Compound  Case  Theory  Remark  Result
Ce-doped m-ZrO<sub>2</sub> (P21/c), 12.5 cat% Ce  clamped to the polar phase's (001) plane at -2% biaxial strain, in its own lowest orientation, one quasi-random Zr28Ce4O64 cell  r²SCAN+rVV10  not checked against measurements; the monoclinic phase is strongly distorted  energy relative to the polar Pca21 film -3.9 meV per formula unit
amorphous indium zinc oxide with an atomic In:Zn ratio of 2:1  O atom (bonded to 1 In and 3 Zn at 1.97 to 2.11 Å), defect-free, quenched sample 4  r²SCAN with semicore states  such values missed their lab check; a learned potential made the glass  quadrupole coupling C_Q of ¹⁷O 2.16 MHz
bare NiSi(010), in the setting Pnma, whose b is the shortest axis  I atom (bonded to Hf, and to Si of the surface) of intact adsorbed HfI4, coverage 0.89 per nm²  r²SCAN ΔSCF on r²SCAN+rVV10 geometries  not checked against measurements; the thin slab distorts; the surface is metastable, as it has a lower form; partly dissociated, with a bond stretched by over 18%; at best metastable, as a reacted form is lower  core-level I 3d5/2 binding-energy shift (relative to I bonded to Hf in gaseous HfI4, after adding the adsorbate-free surface's work function) -2.12 eV; initial-state part of the I 3d5/2 shift (relative to I bonded to Hf in gaseous HfI4, after adding the adsorbate-free surface's work function) 0.28 eV; final-state (screening) part of the I 3d5/2 shift (relative to I bonded to Hf in gaseous HfI4, after adding the adsorbate-free surface's work function) -2.40 eV
amorphous Ga<sub>2</sub>O<sub>3</sub> (a-Ga<sub>2</sub>O<sub>3</sub>)  O atom (bonded to 3 Ga; 3.30 Å from the defect) at interstitial H (charge -1; as a hydroxyl; nearest metals Ga at 2.3 Å, Ga at 2.5 Å, Ga at 2.7 Å, Ga at 2.8 Å and Ga at 3.0 Å)  DFT (r2SCAN)  such values missed their lab check; a learned potential made the glass; metals trap two of the electrons; includes a lasting rearrangement of the glass  quadrupole coupling C_Q of ¹⁷O 5.02 MHz; field-gradient asymmetry η 0.21
F/a-HfO<sub>2</sub> at 6.7 F atoms nm⁻²  surface Hf atom (bonded to 5 O and F, and to F of the adsorbate; 3.4 Å below the adsorbate-free surface's top heavy atom) beside intact adsorbed CHF3, coverage 0.84 per nm²  HSE06 ΔSCF on r²SCAN+rVV10 geometries  its lab check passed, but had no case like this; one small patch, and a learned potential made the glass; the surface is metastable, as it has a lower form; less sure for a transition metal in a compound  core-level Hf 4f7/2 binding-energy shift (relative to the substrate's own line) 0.78 eV
1L-TaOI<sub>2</sub> in the NbOI<sub>2</sub>-type phase  relaxed from a polar start  r²SCAN+rVV10  not checked against measurements; it has no polar well  valence band maximum relative to the vacuum above (at X) -5.287 eV; conduction band minimum relative to the vacuum above (at Y) -4.050 eV
Si–Si bond rupture by HF in an aqueous medium for silicon modeled as SiH<sub>3</sub>-SiH<sub>3</sub>  4 further explicit waters, etchant at 1 mol/L, associative path  LC-ωPBE-D3(BJ)/SMD//B3LYP-D4  this method missed its lab check; a structure keeps a stray imaginary mode  Gibbs energy of the second transition state relative to the separated reactants (Si-Si breaks and H transfer, 25 °C) 113.3 kJ/mol
4H-SiC  Be–F complex (Be<sub>Si</sub>–F<sub>i</sub>), 4H polytype, charge 0, spin 1/2, on the hexagonal site of Si, about Cs symmetry, nucleus: F with 1 C at 1.48 Å and 1 Be at 1.52 Å, part of the defect, 2.29 Å from the atom with the most spin  PBEsol on HSE06 geometries  in a test radical the isotropic part was over 25% off the all-electron value  isotropic ¹⁹F hyperfine coupling a 425 MHz; axial ¹⁹F hyperfine coupling b (A∥ = a + 2b) 34.1 MHz
SiO2 on 4H-SiC(11-20)  C atom (bonded to 4 Si at 1.85 to 2.15 Å; 3.0 Å from the defect's centre; 3.8 Å into the 4H-SiC from the interface) at a C vacancy (charge -2; 6.9 Å into the 4H-SiC from the interface) in a stack  hybrid DFT (HSE06)  one small model of the interface  intrinsic-atomic-orbital (IAO) charge of C (ground state) -1.08 e
S-doped InSb (F-43m, 4.5×10²⁰ cm⁻³, 3.12% of Sb sites substituted)  periodic array of neutral dopants, at the undoped r2SCAN+rVV10 lattice, no spin-orbit coupling  HSE06 on r²SCAN geometries  this method missed its lab check; the sampled k-points may miss some valleys  optical effective mass of the electrons 0.180 m_e; unscreened plasma energy 1.86 eV
gas-phase dissociative ionization e⁻ + TeH(NEt2) → Te(NEt2) + H⁺ + 2 e⁻  -  r²SCAN-D4//ωB97X-D3(BJ)  not checked against measurements  thermochemical threshold energy at 0 K 15.99 eV
Hf<sub>0.5</sub>Zr<sub>0.5</sub>O<sub>2</sub>/SiO<sub>2</sub>/Si(001)  Hf atom (bonded to 5 O at 1.98 to 2.48 Å; 1.9 Å from the defect's centre; 0.8 Å into the amorphous SiO2 from the SiO2/Hf0.5Zr0.5O2 interface nearest the channel's lower face) at an O vacancy (charge 0; 0.1 Å into the amorphous SiO2 from the SiO2/Hf0.5Zr0.5O2 interface nearest the channel's lower face) in a stack  r²SCAN ΔSCF on HSE06 geometries  atoms' shifts narrowly missed their lab check; one small model of the interface; a final state kept from drawing electrons into an empty level; the frozen core made Hf's shifts 21% too large in test molecules; includes this model's interface dipole  core-level Hf 4f binding-energy shift (relative to the mean line inside the amorphous Hf0.5Zr0.5O2 without the defect) -0.57 eV
the aqueous cleavage of the Si-C bond of Si(OH)F2-CH2SiH3 (a cluster model of SiC or SiCO) by NH2O⁻  3 further explicit waters, etchant at 1 mol/L, associative path  DLPNO-CCSD(T)/CBS//B3LYP-D4 plus ωB97M-V/SMD solvation  this method missed its lab check  Gibbs energy of the reactant complex relative to the separated reactants (25 °C) -39.3 kJ/mol; Gibbs energy of the first transition state relative to the separated reactants (2 Si-O bonds form and H transfer, 25 °C) 73.9 kJ/mol; Gibbs energy of the intermediate relative to the separated reactants (adduct, 25 °C) 15.8 kJ/mol; Gibbs energy of the second transition state relative to the separated reactants (Si-C breaks and H transfer, 25 °C) 83.1 kJ/mol; Gibbs energy of the product complex relative to the separated reactants (25 °C) -121.2 kJ/mol
isolated Ni adatom on Ir(111) under 1.5% biaxial compressive strain  -  transition-state theory on PBEsol with r²SCAN+rVV10's prefactor  not checked against measurements  rate per path of hopping in the easiest direction (25 °C) 7.3e+08 s⁻¹; rate per path of hopping in the easiest direction (100 °C) 3.8e+09 s⁻¹; rate per path of hopping in the easiest direction (250 °C) 2.5e+10 s⁻¹; rate per path of hopping in the easiest direction (400 °C) 7.2e+10 s⁻¹
otherwise H-passivated C(111) diamond surface  reaction BH3(g) → BH2* + H* (dissociative adsorption) at two neighbouring top atoms (bare C and bare C), 0.88 nm² cell  r²SCAN+rVV10  a structure isn't fully relaxed; its electronic state is in doubt  zero-point correction to the reaction energy (from the separated reactants to the product) 0.24 eV
MoCl<sub>5</sub> on the (110) surface of molybdenum precovered with 10.7 CO species per nm²  1.12 nm² cell  optB88-vdW//rev-vdW-DF2  the same calculation in rev-vdW-DF2 missed its lab check on clean surfaces; an adsorbed state may be short-lived; only a state on top of the layer, and a chemisorbed one may have been missed; it may split as it lands  adsorption energy (negative if bound) -0.54 eV